Calculated properties

v2-sregTM run on La3CSb in P63/mmc finished: DOS within ~0.4 eV of EF = 0.815 states/eV per atom
HSE12s run on PtPd5GeSi2 in Amm2, (010) surface, 11.2 Å film finished: workfunction = 4.58 eV
r2SCAN+D3(BJ) run on TaSiTe in P4/nmm, #129, two-dimensional crystal, 2-layer finished: average nearest-neighbor distance = 2.662 Å, vertical height h between the lowest and highest atoms = 16.91 Å, average interlayer spacing = 10.10 Å
r²SCAN run on LuSc5Hf2N8 in Immm, #71 finished: volume per atom = 11.7 Å3/atom